DFT results

NbW2Mo (space group P2/m), +2% biaxial strain parallel to (001) by DFT-r2SCAN → cell parameter a 2.819 Å, b-axis lattice constant 4.626 Å, c-axis lattice parameter 5.208 Å, density ρ 13.86 g/cc, average nearest-neighbor distance 2.716 Å, d_min(Mo–first shell) 2.717 Å
Li2AuGe (space group F-43m), -0.8% uniaxial strain along [001] by rSCAN → N(E) within ~0.2 eV of E_F 0.247 states/eV per atom, avg. Fermi velocity v_F 10.06 10⁵ m/s
Hg5Sn (space group R32) by optB88-vdW (remark: doubtful: it includes the strain energy of another functional's geometry) → formation energy -0.09 eV/atom
NbSSe, free-standing 2D crystal by revPBE (remark: doubtful) → work function φ 5.79 eV
aluminum nitride, +1% biaxial strain parallel to (10-10) by GW (G0W0@PBE) → calculated E_gap 5.51 eV [experiment: unstrained AlN (hexagonal, P63mc): band gap = 6.0 eV]
Mg2HfZrO6 (space group P4/mmm) by DFT (LDA) (remark: doubtful) → harmonic average of the effective mass of holes over crystal directions 1.606 m_0
calcium stannate (space group Pm-3m), in the SrSnO3 lattice by PBEsol0 → calculated smallest direct gap 4.187 eV
ordered Ge0.25Si0.75O2 (space group P2/m), -2.4% strain along [100], no Poisson relaxation by rigid-ion Morse (force field) → energy relative to the unstrained structure 7.578 meV/atom, uniaxial stress (tension positive) -12.09 GPa
Na6Cl5I (space group Cmmm), +1.5% biaxial strain parallel to (001) by DFT-PBE → average electron effective mass 0.37 m_0
Mn3ZnN (space group Pm-3m), -3% biaxial strain in the (001) plane by DFT-PBEsol → N(E) within ~0.2 eV of E_F 0.816 states/eV per atom, spin polarization around the Fermi energy -13.89 %, largest single-site spin moment (m_max) 1.198 μB, energy relative to the unstrained structure 37.13 meV/atom, mean in-plane stress σ_∥ (positive = tensile) -19.62 GPa [experiment: unstrained Mn3ZnN (cubic, Pm-3m): ordered moment = 1 μB (for Mn, 4.2 K, Mn II site)]
La2ScAlO6 (space group P4/mmm) by DFT-PBEsol → harmonic average of the effective mass of holes over crystal directions 0.742 m_0, Voigt–Reuss–Hill shear modulus 70.29 GPa, Young's modulus (Voigt–Reuss–Hill average) 187.3 GPa, elastic stiffness constant C11 358.2 GPa, elastic stiffness constant C12 97.14 GPa
SbGaS2Te (space group Imm2), at 3 GPa by DFT-r2SCAN → maximum distance from Sb to its first-shell neighbors 2.816 Å, change in cell volume -11.61 %